Simulation summary

crystal; symmetry; case; method; remark; result
amorphous In-Ga-Zn oxide (In:Ga:Zn = 1:4:1); -; "Ga atom (neighbours O at 1.91, 1.91, 1.94, 1.98 and 2.00 Å; nearest metal Ga at 2.91 Å; 4.72 Å from the defect) at an O vacancy (charge +1; the missing O was bonded to 3 Ga; nearest metals Ga at 1.8 Å, Ga at 2.0 Å, Ga at 2.2 Å, Ga at 3.1 Å and Zn at 3.1 Å)"; HSE06 on r2SCAN geometries; "not checked against measurements; a learned potential made the glass; it may ionize in a larger cell; this method's Ga and In couplings were 30 to 70% too small in two measured radicals; the isotropic part lacks core polarization; this form is never the stable one in HSE06"; "isotropic ⁶⁹Ga hyperfine coupling 162 MHz; principal ⁶⁹Ga hyperfine value (smallest in size) 158 MHz; principal ⁶⁹Ga hyperfine value (middle in size) 158 MHz; principal ⁶⁹Ga hyperfine value (largest in size) 169 MHz"
amorphous In-Zn mixed oxide with a molar In-to-Zn ratio of 1:5; -; O atom (bonded to 4 Zn at 1.91 to 2.17 Å), quenched, defect-free, sample ID 2; DFT (r2SCAN); "such values missed their lab check; a learned potential made the glass"; "quadrupole coupling C_Q of ¹⁷O 2.41 MHz; field-gradient asymmetry η 0.53"
atomic Cl adsorbed on the clean TiN(100) surface; -; θ = 0.86 nm⁻²; rev-vdW-DF2; -; shortest bond from adsorbate Cl to surface Ti 2.36 Å
polar Pca2₁ phase of HfO2 with 12.5 cat.% Tb and compensating vacancies on 3.12% of O sites; -; cell and ions relaxed to zero stress, single Hf28Tb4O62 SQS cell, single-domain state, 1 along the long axis, 3 along P measured from the fluorite phase; hybrid DFT (HSE06); not checked against measurements; "elastic constant C11 321 GPa; elastic constant C22 384 GPa; elastic constant C33 387 GPa; elastic constant C23 130 GPa; elastic constant C13 102 GPa; elastic constant C12 134 GPa"
one Al atom on free-standing monolayer 1H-MoS2 with one S vacancy in the top face, under 4% biaxial tensile strain; -; landing site for approach from below; r2SCAN+rVV10; this method missed its lab check; height above the sheet's mid-plane -3.19 Å
Al(N(CH3)2)Cl(ads) on IrAl(110) (Al/Ir-terminated); -; -; rev-vdW-DF2; -; "net Bader charge on the adsorbate 0.47 e; work function change on adsorption (one adsorbate per 1.02 nm²) -0.17 eV; highest harmonic wavenumber of the adsorbate 2987 cm-1"
W(CH3)2 adsorbed on W(110); -; -; optB88-vdW//rev-vdW-DF2; the same calculation in rev-vdW-DF2 missed its lab check; formation energy (against W(s), CH4(g) and H2(g)) 0.86 eV
hydroxylated monoclinic ZrO2(-111), with 4.5 bridging OH per nm²; -; "N atom (in C6H18HfN3; bonded to 2 C and Hf, and to Zr of the surface; one of 2 alike) of the adsorbed product of the step O-H* + Hf(NMe2)4 → O-Hf(NMe2)3* + HNMe2, coverage 0.75 per nm²"; PBEsol ΔSCF on r2SCAN+rVV10 geometries; "not checked against measurements; the product may have lower forms"; core-level N 1s binding-energy shift (relative to N bonded to 2 C and Hf in gaseous Hf(NMe2)4) -0.30 eV
wurtzite-structure AlN with 16.7% of its cation sites occupied by Y; -; (0001) thin film, in-plane biaxial strain +2%, one Al40Y8N48 quasirandom supercell, homogeneous ferroelectric switching along the path through the planar h-BN-like configuration; HSE06 on r2SCAN+rVV10 geometries; not checked against measurements; switching barrier 270.9 meV per formula unit
InAs; F-43m; As vacancy at the intrinsic stacking fault on (111), charge +1; PBEsol on rescaled r2SCAN geometries (VASP); "not checked against measurements; uncertain by about 0.005 eV from the potential step across the fault"; "segregation energy (on the site nearest the fault plane, negative if bound, from the side of the polar fault on which the guest's energy is lower) -0.029 eV; segregation energy (on the lowest site near the fault, negative if bound, from the side of the polar fault on which the guest's energy is lower) -0.034 eV"
Hf0.5Zr0.5O2(100) thin-film capacitor (tetragonal P42/nmc phase, Mo(110) electrodes, short-circuited); -; 8 cation planes thick, ordered alloy, clamped to the polar phase's lattice, pseudocubic indices, fourfold axis in the plane along the polar phase's long axis, bcc Mo strained to fit the film, abrupt single-domain model; PBEsol with a finer k-mesh on r2SCAN+rVV10 geometries; not checked against measurements; energy relative to the same capacitor with a polar film 43 meV per formula unit
amorphous In-Ga oxide (In:Ga = 2:1); -; "O atom (bonded to 2 In and 1 Ga; 2.83 Å from the defect) (the higher in shift of 2 such) at an O vacancy (charge 0; the missing O was bonded to 3 In and 1 Ga; nearest metals In at 1.7 Å, In at 2.0 Å, Ga at 2.2 Å, In at 2.7 Å and Ga at 3.3 Å)"; DFT (r2SCAN); "not checked against measurements; a learned potential made the glass; includes a lasting rearrangement of the glass; with the core hole its sign may differ"; "initial-state O 1s binding-energy shift (relative to its element's mean in the defect-free film) 0.27 eV; initial-state O 1s binding-energy shift (relative to the same atom without the defect) 0.21 eV"